Simulation summary

r²SCAN+U gives Mn8Ca7Si17O48 in P1, No. 1 a largest atomic magnetic moment of 4.22 Bohr magnetons, a saturation magnetic polarisation Js of 0.00 T and an energy gain of the FM state over the most stable alternative spin configuration of -11 meV per magnetic atom.

DFT-r2SCAN gives VNb4S4 in C2/m, No. 12 a largest atomic magnetic moment of 1.61 Bohr magnetons, a saturation magnetic polarisation Js of 0.00 T, a magnitude of the spin polarization at the Fermi level of 0.00 % and an energy gain of the FM state over the most stable alternative spin configuration of -102 meV per magnetic atom.

r²SCAN+rVV10 gives Sn3GaMnAg7Te4Se8 in P1, No. 1 a largest atomic magnetic moment of 4.23 Bohr magnetons, a saturation magnetic polarisation Js of 0.00 T and an energy gain of the FM state over the most stable alternative spin configuration of -4 meV per magnetic atom.

DFT-r2SCAN predicts that Co3SeS5 in P21, No. 4 has a largest atomic magnetic moment of 1.18 Bohr magnetons, a saturation magnetic polarisation Js of 0.27 T, a magnitude of the spin polarization at the Fermi level of 100 % and an energy gain of the FM state over the most stable alternative spin configuration of 34 meV per magnetic atom.

DFT-r2SCAN predicts that PdCo2Mn2Sb2 in P-4m2, No. 115 has a largest atomic magnetic moment of 3.88 Bohr magnetons, a saturation magnetic polarisation Js of 1.10 T, a magnitude of the spin polarization at the Fermi level of 17 % and an energy gain of the FM state over the most stable alternative spin configuration of 12 meV per magnetic atom.

DFT-r2SCAN predicts that UScS3 in Cmcm, No. 63 has a largest atomic magnetic moment of 2.44 Bohr magnetons, a saturation magnetic polarisation Js of 0.00 T and an energy gain of the FM state over the most stable alternative spin configuration of -16 meV per magnetic atom.

r²SCAN+rVV10 predicts that Cd12Hg3GdPS15 in R3m, No. 160 (remark: the magnetic order is undecided) has a largest atomic magnetic moment of 6.98 Bohr magnetons, a saturation magnetic polarisation Js of 0.10 T and an energy gain of the FM state over the most stable alternative spin configuration of -1 meV per magnetic atom.

DFT-r2SCAN predicts that Pt9Co4Fe2Cr in P4/mmm, No. 123 (remark: the magnetic order is undecided) has a largest atomic magnetic moment of 3.29 Bohr magnetons, a saturation magnetic polarisation Js of 0.74 T, a magnitude of the spin polarization at the Fermi level of 54 % and an energy gain of the FM state over the most stable alternative spin configuration of -6 meV per magnetic atom.

r²SCAN+rVV10 predicts that In11GdGe6Te36 in P1, No. 1 (remark: the magnetic order is undecided) has a largest atomic magnetic moment of 7.03 Bohr magnetons, a saturation magnetic polarisation Js of 0.04 T and an energy gain of the FM state over the most stable alternative spin configuration of 0.0 meV per magnetic atom.

DFT-r2SCAN predicts that Ga3CuNi2Y6Lu6Ge6 in Pm, No. 6 (remark: the magnetic order is undecided) has a largest atomic magnetic moment of 0.08 Bohr magnetons, a saturation magnetic polarisation Js of 0.02 T and a magnitude of the spin polarization at the Fermi level of 7 %.

DFT-r2SCAN gives IrY3C in Cmcm, No. 63 (remark: the magnetic order is undecided) a largest atomic magnetic moment of 0.05 Bohr magnetons, a saturation magnetic polarisation Js of 0.03 T and a magnitude of the spin polarization at the Fermi level of 10 %.

DFT-r2SCAN gives NiCoSi in Pnma, No. 62 a largest atomic magnetic moment of 0.56 Bohr magnetons, a saturation magnetic polarisation Js of 0.23 T, a magnitude of the spin polarization at the Fermi level of 37 % and an energy gain of the FM state over the most stable alternative spin configuration of 7 meV per magnetic atom.

r²SCAN+rVV10 gives Bi17GdTe17Se18S in P1, No. 1 (remark: the magnetic order is undecided) a largest atomic magnetic moment of 6.99 Bohr magnetons, a saturation magnetic polarisation Js of 0.05 T and an energy gain of the FM state over the most stable alternative spin configuration of 0.0 meV per magnetic atom.

DFT-r2SCAN gives Ni2Fe3Mn3Zr4 in P63/mmc, No. 194 (remark: the magnetic order is undecided) a largest atomic magnetic moment of 3.14 Bohr magnetons, a saturation magnetic polarisation Js of 0.54 T, a magnitude of the spin polarization at the Fermi level of 12 % and an energy gain of the FM state over the most stable alternative spin configuration of -1 meV per magnetic atom.

DFT-r2SCAN gives Gd22Pb2O35 in P2/m, No. 10 (remark: the magnetic order is undecided) a largest atomic magnetic moment of 6.85 Bohr magnetons, a saturation magnetic polarisation Js of 0.19 T and an energy gain of the FM state over the most stable alternative spin configuration of -4 meV per magnetic atom.

r²SCAN+U gives TiNi2Si2O8 in P-1, No. 2 a largest atomic magnetic moment of 1.71 Bohr magnetons, a saturation magnetic polarisation Js of 0.00 T and an energy gain of the FM state over the most stable alternative spin configuration of -3 meV per magnetic atom.

r²SCAN+U predicts that MoK3O5 in P-3m1, No. 164 has a largest atomic magnetic moment of 0.88 Bohr magnetons, a saturation magnetic polarisation Js of 0.00 T and an energy gain of the FM state over the most stable alternative spin configuration of -90 meV per magnetic atom.

DFT-r2SCAN gives Tl3La5 in I4/mcm, No. 140 a largest atomic magnetic moment of 0.25 Bohr magnetons, a saturation magnetic polarisation Js of 0.05 T and a magnitude of the spin polarization at the Fermi level of 37 %.

r²SCAN+U gives Nb2NiO6 in P42/mnm, No. 136 a largest atomic magnetic moment of 1.70 Bohr magnetons, a saturation magnetic polarisation Js of 0.00 T and an energy gain of the FM state over the most stable alternative spin configuration of -4 meV per magnetic atom.

r²SCAN+U predicts that MnFeVSb2P6O24 in R3, No. 146 has a largest atomic magnetic moment of 4.37 Bohr magnetons.

r²SCAN+rVV10 predicts that AgCd30CmTe24S8 in Cm, No. 8 (remark: the magnetic order is undecided) has a largest atomic magnetic moment of 6.69 Bohr magnetons, a saturation magnetic polarisation Js of 0.04 T and an energy gain of the FM state over the most stable alternative spin configuration of 0.0 meV per magnetic atom.

r²SCAN+U predicts that Mo8PtCo7Sr16O48 in P-1, No. 2 has a largest atomic magnetic moment of 2.61 Bohr magnetons, a saturation magnetic polarisation Js of 0.03 T and an energy gain of the FM state over the most stable alternative spin configuration of -9 meV per magnetic atom.

DFT-r2SCAN gives W2CsO6 in R3m, No. 160 a largest atomic magnetic moment of 0.35 Bohr magnetons, a saturation magnetic polarisation Js of 0.04 T, a magnitude of the spin polarization at the Fermi level of 38 % and an energy gain of the FM state over the most stable alternative spin configuration of 37 meV per magnetic atom.

r²SCAN+U predicts that WVO5 in P-1, No. 2 (remark: the magnetic order is undecided) has a largest atomic magnetic moment of 0.71 Bohr magnetons, a saturation magnetic polarisation Js of 0.13 T and an energy gain of the FM state over the most stable alternative spin configuration of 0.5 meV per magnetic atom.